formula & space group & case & functional & remark & result \\
\hline
amorphous indium zinc oxide with an atomic In:Zn ratio of 5:1 & - & In atom (bonded to 6 O at 2.16 to 2.27 Å), defect-free, quenched sample 3 & r2SCAN with semicore states & such values missed their lab check, which had only other elements; a learned potential made the glass & ¹¹⁵In nuclear quadrupole coupling constant (C_Q) 125 MHz \\
the aqueous cleavage of the Si-N bond of SiF3-NHSiH3 (a cluster model of silicon nitride) by HF2⁻ & - & 6 further explicit waters, etchant at 1 mol/L, an alternative to the lowest path found, associative path & PBE0-D3(BJ)/SMD//B3LYP-D4 & this method missed its lab check; the vibrations don't confirm a saddle; ωB97M-V's Si-N barriers are far below those from measured etch rates & ΔG‡ at 25 °C (maximum rise in G from the reactants or any prior minimum) 32.7 kJ mol⁻¹ \\
bare Ta(110) & - & Cl atom (bonded to 3 Ta of the surface; one of 4 alike) of reacted MoCl5 (split into Mo (on Ta) and 5 × Cl (on Ta)), coverage 0.81 per nm² & PBEsol ΔSCF on r2SCAN+rVV10 geometries & not checked against measurements; other products may be lower & Cl 2p3/2 binding energy shift relative to Cl bonded to H in gas-phase HCl (work function of the adsorbate-free surface added) -2.88 eV \\
unpassivated silicon (100) in the p(2×2) tilted-dimer structure & - & C atom (bonded to 2 H, N and C; C-N 1.46 Å, C-C 1.53 Å; one of 2 alike) of intact adsorbed Zr(NEtMe)4, coverage 0.42 per nm² & PBEsol ΔSCF on r2SCAN+rVV10 geometries & its lab check passed, but had no case like this; partly dissociated, with a bond stretched by over 18% & C 1s binding energy (referenced to the vacuum level of the adsorbate-free surface, calibrated to one measured line) 290.59 eV \\
monoclinic Ga2O3 & - & complex of a Li-on-Ga substitution and a F-on-O substitution, charge +1, spin 1, on the Ga site with 4 O at a mean 1.84 Å and the O site with 3 Ga at a mean 1.91 Å, about Cs symmetry, nucleus: O with 3 Ga at 1.85 to 2.00 Å, 2.48 Å from the atom with the most spin, mean of 2 alike & HSE06 & - & isotropic part of the ¹⁷O hyperfine tensor -18.3 MHz; uniaxial hyperfine constant b of the oxygen-17 nucleus (A∥ = a + 2b) -12.4 MHz; ¹⁷O quadrupolar coupling constant CQ 3.18 MHz; quadrupole asymmetry parameter 0.11; Voronoi spin population of the atom 0.140 electrons; spin-up minus spin-down s occupation in the atom's PAW sphere 0.005 electrons \\
WF6 on AlN(10-10) (F on every top Al, H on every top N, one each) & - & coverage 1.08 per nm², intact & rev-vdW-DF2//r2SCAN+rVV10 & not checked against measurements & ΔE_ads (negative means binding) -0.34 eV \\
α-cristobalite SiO2(101) slab terminated by 4.9 single Si–OH groups per nm² of surface & - & etch step (*O)SiF3 + HF(g) + NH3(g) → *OH + NH3(g) + SiF4(g) (HF breaking the last Si-O back bond, with NH3 as the proton's relay), 1.63 nm² cell & HSE06-D3(BJ)//r2SCAN+rVV10 & not checked against measurements; a proton is already shared or passed in the adsorbed state & total adsorption energy of the two co-adsorbed reactants (negative for exothermic adsorption) -1.75 eV \\
Ni2Si & Pnma, no. 62 & Mg diffusing interstitially, axes b < a < c & r2SCAN & not checked against measurements; the whole cell distorts, so it may depend on the cell's size & migration energy along [010] 1.36 eV; activation energy for migration in three dimensions 1.81 eV; transition-state solution energy of Mg, highest saddle, vs. elemental bulk Mg 5.23 eV \\
Re interstitial in a-Cu50Ta50 & - & relaxed from the largest voids, mean over sites & RPBE on r2SCAN geometries & the same calculation in r2SCAN missed its lab check; a learned potential made the glass; other atoms move most in some hops; single hops understate the barrier to diffusion & minimum single-hop barrier 1.15 eV \\
HCO adsorbed on a (110) molybdenum surface already carrying 2.3 ethylcyclopentadienyl ligands per square nanometer & - & 1.75 nm² cell & optB88-vdW//rev-vdW-DF2 & the same calculation in rev-vdW-DF2 missed its lab check on clean surfaces; the clean surface's cell may differ in width & ΔΔE_ads vs. clean surface (positive = weaker binding) 0.12 eV \\
anatase TiO2(001) with a terminal hydroxyl coverage of 4.7 OH/nm² & - & reaction O-H* + GaMe3 → O-GaMe2* + CH4 (first ligand exchange), 1.28 nm² cell & r2SCAN+rVV10 & - & zero-point vibrational energy (ZPVE) correction to the barrier height, measured from the adsorbed state -0.10 eV; change in the transition-state energy on including ZPE, versus separated reactants -0.04 eV; ΔE_ZPE of adsorption, prior to reaction 0.06 eV; difference in zero-point energy between the separated products and the separated reactants (products minus reactants) 0.04 eV \\
amorphous 4:1:1 indium-gallium-zinc oxide & - & O atom (bonded to 3 In and 1 Ga at 1.86 to 2.44 Å), defect-free, quenched sample 7 & r2SCAN with semicore states & such values missed their lab check; a learned potential made the glass & ¹⁷O C_Q -2.59 MHz \\
Ti & P6_3/mmc, no. 194 & isolated 1.27 nm thick (10-10) slab, 10 atomic layers, both faces Ti-terminated and cut 0.85 Å above the next layer, 300 K, current along [1-210], by projection on atomic spheres & r2SCAN & magnetic here, unlike the bulk, perhaps spuriously; functionals differ widely on its moments & fraction of the ballistic conductance carried by layer 1 from the top 14.0 %; fraction of the ballistic conductance carried by layer 2 from the top 10.9 %; fraction of the ballistic conductance carried by layer 3 from the top 8.1 %; fraction of the ballistic conductance carried by layer 4 from the top 8.6 %; fraction of the ballistic conductance carried by layer 5 from the top 8.4 % \\
tetragonal P42/nmc ZrO2 with Be substituting 3.12% of the cation sites and charge-compensating vacancies on 1.56% of the O sites & - & clamped to the polar phase's (111) plane at 0% biaxial strain, in its own lowest orientation, one quasi-random Zr31BeO63 cell & HSE06 on r2SCAN+rVV10 geometries & not checked against measurements & E_HOMO − E_HOMO(polar Pca2_1 film), anion-aligned -0.08 eV; lowest unoccupied level relative to that of the polar Pca21 film, aligned at the anions 0.41 eV \\
a 4-atom Fe cluster on monolayer MoTe2 & - & lowest form found, unreacted with the surface & rev-vdW-DF2 & the same calculation in r2SCAN+rVV10 missed its lab check; rests on an intact structure that is metastable against reacting with the surface; a cluster changed between flat and heaped in this method; the flat form isn't level & formation energy per atom relative to the bulk metal 2.20 eV; cluster binding energy per atom with respect to atoms in vacuum (> 0 if bound) 2.83 eV; energy to split into supported clusters of 2 and 2 atoms 0.54 eV \\
amorphous indium gallium oxide with an atomic In:Ga ratio of 1:1 & - & O atom (bonded to 2 In and 1 Ga; 3.92 Å from the defect) at an O vacancy holding two H (charge +2; as one H on metal and a hydroxyl; the missing O was bonded to 3 Ga; nearest metals Ga at 1.9 Å, Ga at 2.0 Å, Ga at 2.4 Å, In at 3.3 Å and Ga at 3.3 Å) & LAK on r2SCAN geometries & such values missed their lab check; a learned potential made the glass & ¹⁷O C_Q 4.83 MHz \\
4H-SiC & - & complex of interstitial C and a vanadium-on-Si substitution, 4H polytype, charge +2, spin 1/2, on the quasi-cubic site of Si, about Cs symmetry, nucleus: C with 1 C at 1.44 Å and 3 Si at 1.90 to 1.99 Å, 2.92 Å from the atom with the most spin & HSE06 & - & isotropic ¹³C hyperfine coupling constant -2.86 MHz; ¹³C anisotropic hyperfine parameter b (A∥ = a + 2b) 4.10 MHz; Voronoi spin population of the atom 0.035 electrons; p contribution to the site's PAW-sphere spin magnetisation 0.016 electrons \\
initially bare Au(100), after adsorbing 23.8 F per nm² & - & 1.34 nm² cell & r2SCAN+rVV10 & a rebuilt layer, which a real surface needn't reach; this method missed its lab check on level shifts & Φ 7.62 eV; work function shift with respect to the unmodified surface 2.50 eV \\
gas-phase protolysis Co(EtCp)2 + N2H4 → Co(NH2NH)(EtCp) + EtCpH & - & EtCpH: 1-ethylcyclopentadiene & ωB97X-D3(BJ) & - & entropy of the doublet transition state relative to the separated reactants at 298 K and 1 bar -168.1 J/(mol K); ΔZPE‡ (doublet, relative to separated reactants) -3.9 kJ mol⁻¹ \\
PtAl2 & Fm-3m, no. 225 & fluorite-type structure, in biaxial tension in (111), equal strains in the plane, free along its normal & r2SCAN & past the first instability in r2SCAN & minimum phonon frequency over q-points commensurate with a small supercell at a biaxial strain of 8% (excluding acoustic modes at Γ, imaginary given as negative) -0.62 THz; minimum phonon frequency over q-points commensurate with a small supercell at a biaxial strain of 10% (excluding acoustic modes at Γ, imaginary given as negative) -1.12 THz; minimum phonon frequency over q-points commensurate with a small supercell at a biaxial strain of 16% (excluding acoustic modes at Γ, imaginary given as negative) -1.95 THz \\
amorphous indium gallium oxide with an atomic In:Ga ratio of 1:5 & - & O atom (of a hydroxyl; neighbours Ga at 1.97 Å (which has 5 O), Ga at 2.09 Å (5 O), Ga at 2.25 Å (5 O); H at 0.964 Å; 0.96 Å from the defect) at interstitial H (charge -1; as a hydroxyl; nearest metals Ga at 2.6 Å, Ga at 2.6 Å, Ga at 2.8 Å, Ga at 2.8 Å and In at 3.0 Å) & HSE06 on r2SCAN geometries & such values missed their lab check; a learned potential made the glass; the structure isn't a minimum in HSE06; metals trap two of the electrons, and in HSE06 such forms are almost never as stable as charge +1; includes a lasting rearrangement of the glass & ¹⁷O C_Q -6.97 MHz; η (EFG) 0.51 \\
amorphous HfSiO4 & - & reaction Si-O + CH3OH → Si-OCH3 + H-O of one molecule with one Si-O bond, at one 1.62 Å bond picked for a low transition state, with the attacked Si bonded to 4 O, and the leaving O to 1 Si and 2 Hf at angles of 93° and 171° to the bond & r2SCAN on r2SCAN+rVV10 geometries & not checked against measurements; a learned potential made the glass; other bonds change too; the search is unsure in glasses with a metal & energy of the molecular precursor state relative to the gas-phase molecule plus the empty glass -0.29 eV \\
the reaction Ru(C2H5)Cp(CO)2* → Ru(C2H5)Cp(CO)* + CO* on Ru(10-15) precovered with 1.8 (Cp) per nm² & - & 1.69 nm² cell & optB88-vdW//rev-vdW-DF2 & the same calculation in rev-vdW-DF2 missed its lab check on clean surfaces' barriers & energy barrier for the surface reaction from the adsorbed initial state 0.04 eV; transition-state energy referenced to the vapour-phase reactant -3.15 eV \\
C-type Y2O3 & - & complex of a Hf-on-Y substitution and a F-on-O substitution, charge -2, spin 1, on the Y site with 6 O at a mean 2.28 Å, about C1 symmetry, nucleus: O with 4 Y at 2.21 to 2.32 Å, 2.23 Å from the atom with the most spin & HSE06 & - & isotropic part of the ¹⁷O hyperfine tensor -8.09 MHz; uniaxial hyperfine constant b of the oxygen-17 nucleus (A∥ = a + 2b) -1.86 MHz; ¹⁷O quadrupolar coupling constant CQ 0.94 MHz; quadrupole asymmetry parameter 0.80; Voronoi spin population of the atom 0.069 electrons; spin-up minus spin-down s occupation in the atom's PAW sphere 0.002 electrons \\
wurtzite GaN & P63mc & Ca on Ga's site next to P on N's site, charge 0, spin 1/2, about C3v symmetry & DD-PBE0 on HSE06 geometries & - & total calcium spin population 0.08 electrons; total gallium spin population 0.03 electrons; total nitrogen spin population 0.28 electrons; total phosphorus spin population 0.61 electrons \\
the reaction Co(CH3CH(CH3)NCHCNCH(CH3)CH3)* → Co* + CH3CH(CH3)NCHCNCH(CH3)CH3* on Co/Si-terminated CoSi2(110) & - & - & rev-vdW-DF2 & this method puts whole depositions too far uphill & energy change of the surface reaction, each species adsorbed on its own -0.69 eV \\
clean Ni(111) & - & ordered monolayer of the carboxylic acid C13H26O2 (R-COOH → RCOO* + ½ H2, R = dodecyl) & rev-vdW-DF2 & this kind of calculation missed its lab check & most favourable monolayer density in terms of energy per molecule (of 3.85, 4.81 and 5.5) 4.81 molecules/nm² \\
ZrO2 & Pca2_1, no. 29 & interstitial Cl & DD-RSH-CAM & - & nearest-neighbour Cl–Zr distance, charge state -3 2.42 Å; nearest-neighbour Cl–Zr distance, charge state -4 2.43 Å \\
Zn on Si's site near the interface of amorphous SiO2 on amorphous InGaZnO4 (model 2) & - & 5.7 Å into the amorphous SiO2 from interface 2, at a site bonded to 4 O & HSE06 & one site in one model & net magnetic moment (spin only) in charge state 0 0.00 μ_B; length of the shortest bond formed by the Zn atom, with O, charge state 0 1.776 Å; q_IAO(Zn), charge state 0 1.51 e \\
wz-AlN with Zr and compensating vacancies on 6.25% and 2.08% of the cation lattice sites, respectively & - & (0001) film at -2% biaxial strain, one quasi-random Al44Zr3N48 cell, lowest unconstrained path found for polarization reversal in 48 formula units & r2SCAN+rVV10 & not checked against measurements & switching barrier Eb 78.8 meV per formula unit \\
step CHNH2* → NH2* + CH* on the θ phase of CuAl2, (101) facet, Al/Cu-terminated & - & - & harmonic transition-state theory on RPBE//rev-vdW-DF2 & - & 200 °C forward rate constant, log10(k/s⁻¹) 3.1; 300 °C forward rate constant, log10(k/s⁻¹) 5.0; 400 °C forward rate constant, log10(k/s⁻¹) 6.4; log10 of the reverse rate coefficient in s⁻¹ per surface site at 300 °C, for unit coverages of the reacting species -1.0 \\
HfN & Fm-3m, no. 225 & isolated 0.68 nm thick (100) slab, 3 atomic layers & PBEsol on rescaled r2SCAN geometries & not checked against measurements & energy per atom relative to the bulk crystal at 0 K 0.357 eV atom⁻¹; excess energy per unit nominal surface area at 0 K 1.71 J m-2 \\